DFT results

1. NH$_2$ adsorbed on fluorinated bixbyite Y$_2$O$_3$(111) with 9.3 F per nm², 0.52 intact molecules per nm²: r²SCAN+rVV10 (remark: not checked against measurements; one of several forms of this termination) adsorbate binding energy E$_b$ (more negative = stronger binding) -0.83 eV
2. alpha-Ga2O3 [R-3c], interstitial Cu, charge +1, no free-carrier scattering, 1e20 defects/cm³: HSE06 (partly with r²SCAN force constants) + T-matrix and Boltzmann transport (remark: the same calculation in r2SCAN missed its lab check on dopants that give free carriers; the defect's scattering is probably a little low; rough, as an atom is too loosely held to be harmonic) average rate of phonon scattering by defects at 1.5 THz 4.5 ns⁻¹, average rate of phonon scattering by defects at 2 THz 38 ns⁻¹, average rate of phonon scattering by defects at 3 THz 120 ns⁻¹, average rate of phonon scattering by defects at 4 THz 91 ns⁻¹, average rate of phonon scattering by defects at 6 THz 92 ns⁻¹, average rate of phonon scattering by defects at 8 THz 140 ns⁻¹
3. pristine TiN(100), surface Ti atom (bonded to 5 N, and to C of the adsorbate; level with the adsorbate-free surface's top heavy atom) beside the adsorbed product of the step CoCp(CO)2 → Co(C5H5)(CO)* + CO*, adsorbate coverage of 0.86 per nm²: r²SCAN ΔSCF on r²SCAN+rVV10 geometries (remark: its lab check passed, but had no case like this; its calibration, in a metal, may not carry over; the product may have lower forms) Ti 2p3/2 core-level binding energy (CLBE, Fermi-level reference, aligned to one measured peak) 454.68 eV
4. AlH(CH$_3$)$_2$Cl(ads) → Al(CH$_3$)$_2$Cl(ads) + H(ads) on Al-terminated Ni$_2$Al$_3$(10-11): optB88-vdW//rev-vdW-DF2 (remark: this method puts whole depositions too far uphill) reaction energy E$_{rxn}$, non-interacting separate adsorbates -0.01 eV
5. BiSbTe3 [P2/m], Zn on Bi's site, an ordered alloy: DD-RSH-CAM (remark: this method missed its lab check) highest stable charge state 0.00 e, lowest stable net charge -1 e
6. β-Si3N4(0001) with 6.0 NH2 and 6.0 NH per nm², band of the twist of NH2 bonded to two Si (mixed with the Mo-N stretch of N bonded to Mo and Si; one mode per cell) at the reacting site after the step N-H* + MoF6 → N-MoF5* + HF, 1.5 nm² cell: DFT-PBEsol (remark: such values missed their lab check in r2SCAN+rVV10; other bonds also changed, which the equation doesn't show; the product may have lower forms) wave number (harmonic) 1132 cm-1
7. tungsten hemicarbide (W$_2$C) [P-31m], vacancy-assisted Ta migration, on the W sublattice, in a pair with one W vacancy: optB86b-vdW on r²SCAN geometries (remark: the same calculation in r2SCAN missed its lab check) activation energy of diffusion at a fixed vacancy concentration 2.97 eV
8. CH$_3$CH$_2$CH$_2$(ads) → CH$_3$CH$_2$CH(ads) + H(ads) on Si-terminated Mo$_5$Si$_3$(110): RPBE//rev-vdW-DF2 (remark: not checked against measurements) reaction energy E$_{rxn}$, non-interacting separate adsorbates -0.22 eV